First-principles data

| Formula | Symmetry | System | Method | Remark | Result |
|---|---|---|---|---|---|
| In3Ga2Al2As7 | R3m | +1% biaxial strain in the (0001) plane | DFT (PBEsol) | - | elastic strain energy 1.969 meV per atom; average of the two in-plane principal stresses (tension taken as positive) 1.286 GPa |
| MgCo6Ge6 | P6/mmm | (10-10) biaxial strain, ε = -0.5% | SevenNet-l3i5 (machine-learned potential) | - | elastic strain energy 0.647 meV per atom; average of the two in-plane principal stresses (tension taken as positive) -1.575 GPa |
| ScGa2AlO6 | R3 | +1.5% biaxial strain in the (0001) plane | DFT (PBE) | doubtful | elastic strain energy 5.598 meV per atom |
| trigonal Te | - | (0001) biaxial strain, ε = -2% | CHGNet 0.3.0 (machine-learned potential) | doubtful: it relaxed to a cell whose proportions differ from the given one's by over 8% | elastic strain energy 1.390 meV per atom; average of the two in-plane principal stresses (tension taken as positive) -0.263 GPa |
| ScInAlN3 | P3m1 | [11-20] axis strained uniaxially by +1.5% | MACE-MPA-0 (machine-learned potential) | - | elastic strain energy 2.124 meV per atom; uniaxial stress (tension positive) 4.101 GPa |
| Hf3Zr3N4O6 | Cm | +1.5% shear strain between [001] and [100] | MACE-MPA-0 (machine-learned potential) | - | elastic strain energy 0.751 meV per atom; σ_shear 1.107 GPa |
| MgZn3O4 | P3m1 | -3% uniaxial strain along [0001] | PET-MAD-S 1.6 (machine-learned potential) | - | elastic strain energy 3.999 meV per atom; uniaxial stress (tension positive) -3.360 GPa |
| LaBiAl2O6 | I-42m | (001) biaxial strain, ε = +2.4% | r2SCAN meta-GGA | - | elastic strain energy 11.80 meV per atom; average of the two in-plane principal stresses (tension taken as positive) 7.227 GPa |
| Ga3Al3N2P4 | Cm | (010) biaxial strain, ε = -1.6% | DFT-LDA | - | elastic strain energy 5.734 meV per atom; average of the two in-plane principal stresses (tension taken as positive) -3.453 GPa |
| GaInPSb | R3m | uniaxial [0001] strain of +1.6%, laterally clamped | PET-MAD-S 1.6 (machine-learned potential) | - | elastic strain energy 2.432 meV per atom; uniaxial stress (tension positive) 1.747 GPa |
| CsGa7 | R-3m | -1.5% uniaxial strain along [1-100] | PET-OMAD-S (machine-learned potential) | - | elastic strain energy 1.101 meV per atom; uniaxial stress (tension positive) -0.947 GPa |
| Cs4InVP4 | I222 | [010]–[100] shear strain: +6.75% | MACE-MPA-0 (machine-learned potential) | - | elastic strain energy 6.942 meV per atom; σ_shear 0.934 GPa |